Calculated properties

Crystal; System; Functional; Remark; Result
hafnon (hafnium orthosilicate); Ni_Hf defect, net spin 2 μB at charge 0 and 3 μB at charge -1; DFT-HSE06; -; "(0/−1) acceptor level above the valence band 1.06 eV; (0/−1) acceptor level below the conduction band 6.18 eV"
amorphous Ga-Zn oxide (Ga:Zn = 5:1); "Ga atom (bonded to 4 O; 1.64 Å from the defect) at an O vacancy (charge 0; the missing O was bonded to 3 Ga; nearest metals Ga at 1.6 Å, Ga at 1.6 Å, Ga at 2.9 Å, Zn at 3.7 Å and Ga at 3.7 Å)"; LAK on r2SCAN geometries; "such values missed their lab check; a learned potential made the glass"; NQCC C_Q for Ga-71 22.6 MHz
amorphous Ru₇₂B₂₈ with one added V atom; relaxed from the largest voids, mean over sites; DFT-r2SCAN; a learned potential made the glass; "Bader charge of V at the transition state of the easiest hop 1.17 e; Bader volume of V at the saddle point of the lowest-barrier hop 9.0 Å^3; magnetic moment on V at the transition state for the lowest-energy-barrier hop 0 μ_B; V nearest-neighbor distance in the transition state of the easiest hop 2.24 Å"
cyclo[C(CH₃)CH₂CH₂CH₂CH]* splitting into cyclo[C(CH₃)CH₂CH₂CHCH]* and H* on Si-terminated HfSi(210) (lattice axes b < c < a); -; harmonic transition-state theory on rev-vdW-DF2; this method missed its lab check on barriers; "log10 of the forward rate coefficient in s⁻¹ at 200 °C 5.0; log10 of the forward rate coefficient in s⁻¹ at 300 °C 6.4; log10 of the forward rate coefficient in s⁻¹ at 400 °C 7.4; base-10 logarithm of the per-site reverse rate constant in s⁻¹ at 300 °C and unit coverages 9.7; log10 of the reactive sticking coefficient at 300 °C -2.8"
gallium(III) arsenide; Zn_Ga-V_As associate, charge -1, spin 1/2, about Cs symmetry, nucleus: Ga with 3 As at 2.49 Å, with the most spin; r2SCAN on HSE06 geometries; "this charge is never the stable one; the isotropic part lacks core polarization; in a test radical the isotropic part was over 25% off the all-electron value"; "A_iso(⁶⁹Ga) 2103 MHz; ⁶⁹Ga anisotropic hyperfine parameter b (A∥ = a + 2b) 69.4 MHz"
amorphous InGaZnO4 of low density (4.75 g/cm³); "In atom (neighbours O at 2.07, 2.11, 2.11, 2.18 and 2.27 Å; nearest metal Zn at 3.28 Å; 3.51 Å from the defect) at an O vacancy holding one H (charge 0; as H on metal; the missing O was bonded to 1 In and 3 Zn; nearest metals Zn at 1.8 Å, Zn at 1.9 Å, In at 2.1 Å, Zn at 2.3 Å and Zn at 3.4 Å)"; DFT-r2SCAN; "a learned potential made the glass; this form is never the stable one in HSE06"; "integrated s spin density within the atom's PAW sphere 0.002 electrons; np↑ − np↓ within the atomic PAW sphere 0.000 electrons; on-site d spin population (PAW sphere) 0.000 electrons"
amorphous phase of In-Ga-Zn-O with 1:1:2 cation stoichiometry; metal atom (of those within 4 Å) whose 1s level changes most at an O vacancy (charge +2); r2SCAN ΔSCF; "not checked against measurements; a learned potential made the glass; some sites include a lasting rearrangement of the glass"; 1σ width of the Zn 2p core-level shift (CLS) distribution for the 22 sites where that species is Zn 0.27 eV
protolytic elimination of HF from PtH₃F₃ + H₂ to form PtH₄F₂ in the gas phase; -; ωB97M-V//ωB97X-D3(BJ); "this method missed its lab check on transition metals' reaction enthalpies; a species has a lower, rearranged form; strong spin-orbit coupling is left out; a species is a high-lying triplet, not what would really form"; "enthalpy of reaction at 298 K -112.5 kJ/mol; ΔrG(100 °C, 1 bar) -122.6 kJ/mol; ΔrG(200 °C, 1 bar) -125.1 kJ/mol; ΔrG(300 °C, 1 bar) -127.5 kJ/mol; ΔrG(400 °C, 1 bar) -129.8 kJ/mol"
gas-phase protolysis Ir(CH2CHCHCH2)Cp + HI → Ir(CH2CHCHCH2)I + CpH; -; ωB97M-V//ωB97X-D3(BJ); -; "Eckart tunnelling correction κ for the highest-energy TS at 100 °C 1; Eckart tunnelling correction κ for the highest-energy TS at 200 °C 1; Eckart tunnelling correction κ for the highest-energy TS at 300 °C 1; Eckart tunnelling correction κ for the highest-energy TS at 400 °C 1"
bilayer of GaSe-type GaInSe2 (Se-In-Ga-Se from the bottom) on GaSe-type GaInSe2 (Se-Ga-In-Se from the bottom) sliding from AbbA BccB to AbbA CaaC stacking; sites lettered from the bottom, anions in capitals; r2SCAN+rVV10; this method missed its lab check; shear soliton width (Frenkel-Kontorova model) 4.17 nm
the reaction CoH(PF3)4* + H* → Co(PF3)4* + H2* on Si-terminated CoSi2(111) precovered with 8.1 H per nm²; 1.49 nm² cell; optB88-vdW//rev-vdW-DF2; "the same calculation in rev-vdW-DF2 missed its lab check on clean surfaces' barriers; the layer has a lower arrangement that the search missed; the clean surface's cell may differ in width; the clean surface's value is doubtful; further bonds break past the saddle"; ΔΔE_TS (covered − clean, each vs. gas phase) -0.76 eV
a 3-atom Ir cluster on bare NiSi(010), in the setting Pnma, whose b is the shortest axis; lowest form found, including any reaction with the surface; r2SCAN+rVV10; "this method missed its lab check; may include a change of the surface itself; it reacts with the surface, and a lower structure may well be missing; the thin slab distorts; the surface is metastable, as it has a lower form"; Eb/n relative to isolated adatoms (positive = attractive) -0.18 eV